DFT results

[rev-vdW-DF2] bare iridium (111) substrate, band of the Ir-C stretch of CH3 bonded to Ir (one mode per cell) at the reacting site before the step Me* + H* → CH4 (earlier: CH4 dissociates at a bond to H), lateral cell size 1.0 nm²: average length of the stretching bonds = 2.128 angstrom
[DFT (PBEsol)] low-cristobalite SiO2(101) (single-silanol coverage: 4.9 nm⁻²), band of the O-H stretch of OH bonded to Zn (one mode per cell) at the reacting site before the step Zn-O-H* + HfCl4 → Zn-O-HfCl3* + HCl (earlier: ZnMe2 binds at O-H and loses Me as CH4, then H2O replaces the grafted group's Me with OH, releasing CH4), lateral cell size 1.6 nm²: average length of the stretching bonds = 0.971 angstrom
[rev-vdW-DF2] OH-terminated amorphous InGaZnO4 (6.9 OH nm⁻²), band of the Si-H stretch of SiH3 bonded to O (the 3rd highest in wavenumber of 3 such; one mode per cell) at the reacting site before the step O-SiH3* + H2O → O-SiH2(OH)* + H2 (earlier: SiH3(NiPr2) binds at O-H and loses NiPr2 as HNiPr2), lateral cell size 1.2 nm² (remark: one small patch, and a learned potential made the glass): average length of the stretching bonds = 1.508 angstrom
[DFT (PBEsol)] (10-10) face of AlN whose topmost Al atoms each carry one NH2 and whose topmost N atoms each carry one H, band of the N-H stretch of weakly hydrogen-bonded NH bonded to three Al (one mode per cell) at the reacting site before the step N-H* + N-Hf(NH2)3* → (N)2Hf(NH2)2* + NH3 (earlier: HfCl4 binds at N-H and loses Cl as HCl, then NH3 replaces the grafted group's Cl with NH2, releasing HCl (three times)), lateral cell size 0.9 nm² (remark: another conformer than in r2SCAN+rVV10): average length of the stretching bonds = 1.037 angstrom
[r2SCAN+rVV10] β-Si3N4(0001) surface terminated with 6.0 NH2 and 6.0 NH per nm², band of the antisymmetric Si-N stretch of NH bonded to two Si (one mode per cell) at the reacting site after the step N-H* + MoF6 → N-MoF5* + HF, lateral cell size 1.5 nm² (remark: other bonds also changed, which the equation doesn't show; the product may have lower forms): average length of the stretching bonds = 1.709 angstrom, Cartesian interatomic force constant along the bond = 20.6 eV/Å²
[rev-vdW-DF2] hydroxylated α-Al2O3(0001), with 15.3 bridging OH per nm², band of the symmetric Mo-Cl stretch of Cl bonded to Mo (mixed with the motion of the slab's own bonds; one mode per cell) at the reacting site before the step O-MoCl4* + H2O → O-MoCl3(OH)* + HCl (earlier: MoCl5 binds at O-H and loses Cl as HCl), 1.4 nm² cell: average length of the stretching bonds = 2.338 angstrom
[rev-vdW-DF2] Mo(110)-(2×1)-O with O in threefold hollows at half-monolayer coverage, band of the symmetric N-H stretch of weakly hydrogen-bonded NH2 bonded to two Mo (one mode per cell) at the reacting site after the step NH3 → NH2* + H* (NH3 dissociates at a bond to H), lateral cell size 1.1 nm² (remark: the product may have lower forms): average length of the stretching bonds = 1.030 angstrom
[r2SCAN+rVV10] hydroxylated m-HfO2(-111) with 2.3 terminal and 2.3 bridging OH groups per nm², band of the Mo-Cl stretch of Cl bonded to Mo (mixed with the Hf-O stretch of O bonded to Hf and Mo; one mode per cell) at the reacting site before the step O-MoO2Cl* + H2O → O-MoO2(OH)* + HCl (earlier: MoO2Cl2 binds at O-H and loses Cl as HCl), lateral cell size 1.3 nm²: average length of the stretching bonds = 2.270 angstrom, Cartesian interatomic force constant along the bond = 13.8 eV/Å², relative weight of the specified vibration in the band = 69 %
[r2SCAN+rVV10] otherwise H-covered Si(110), band of the antisymmetric B-Cl stretch of Cl bonded to B (one mode per cell) at the reacting site after the step BCl3(g) → BCl2* + Cl* (at two bonded surface atoms (bare Si and bare Si)), 1.3 nm² cell (remark: the product may have lower forms): average length of the stretching bonds = 1.747 angstrom, Cartesian interatomic force constant along the bond = 17.3 eV/Å²
[r2SCAN+rVV10] bare tungsten (110) substrate, band of the C-H stretch of CH3 bonded to N (the lower in wavenumber of 2 such; 2 modes per cell) at the reacting site after the step SiMe3(NMe2) → SiMe3* + NMe2*, lateral cell size 1.1 nm² (remark: the product may have lower forms): average length of the stretching bonds = 1.103 angstrom, Cartesian interatomic force constant along the bond = 26.1 eV/Å²
[rev-vdW-DF2] clean wurtzite ZnO(10-10), band of the Zn-O stretch of O bonded to Mo and Zn (mixed with the Zn-O stretch of O bonded to Mo and three Zn; one mode per cell) at the reacting site after the step MoO2Cl2 → MoO2Cl* + Cl*, lateral cell size 1.3 nm² (remark: the product may have lower forms): average length of the stretching bonds = 2.003 angstrom
[DFT (PBEsol)] Si0.5Ge0.5(100)-(2×1), with one H on each dimer atom, band of the C-H stretch of CH2 bonded to C and N (the higher in wavenumber of 2 such; 2 modes per cell) at the reacting site after the step Si-H* + Hf(NEtMe)4 → Si-Hf(NEtMe)3* + HNEtMe, 1.2 nm² cell (remark: one random arrangement of the alloy; the product may have lower forms): average length of the stretching bonds = 1.106 angstrom
[DFT (PBEsol)] bare ruthenium (0001) substrate, band of the symmetric N-H stretch of NH2 bonded to two Ru (2 modes per cell) at the reacting site after the step N2H4 → NH2* + NH2* (N2H4 dissociates at its N-N bond), lateral cell size 1.0 nm² (remark: the product may have lower forms): average length of the stretching bonds = 1.027 angstrom
[r2SCAN+rVV10] bare monoclinic ZrO2(-111), band of the Mo-O stretch of O bonded to Mo and Zr (the lower in wavenumber of 2 such; one mode per cell) at the reacting site after the step MoO2Cl2 → MoO2Cl* + Cl*, 1.3 nm² cell (remark: the product may have lower forms): average length of the stretching bonds = 1.758 angstrom, Cartesian interatomic force constant along the bond = 33.2 eV/Å²
[DFT (PBEsol)] (001) face of germanium (2×1 structure, rest of the surface covered with H), band of the symmetric Ge-B stretch of BH2 bonded to two Ge (one mode per cell) at the reacting site after the step B2H6(g) → BH3* + BH3(g) (at the two atoms of one dimer (bare Ge and bare Ge)), lateral cell size 2.6 nm² (remark: the product may have lower forms): average length of the stretching bonds = 2.163 angstrom
[r2SCAN+rVV10] bare Co(0001), band of the Co-O stretch of O bonded to three Co and Mo (mixed with the Mo-O stretch of O bonded to three Co and Mo; one mode per cell) at the reacting site after the step MoOCl4 → MoOCl3* + Cl*, 0.8 nm² cell (remark: the product may have lower forms): average length of the stretching bonds = 1.973 angstrom, Cartesian interatomic force constant along the bond = 5.4 eV/Å², relative weight of the specified vibration in the band = 61 %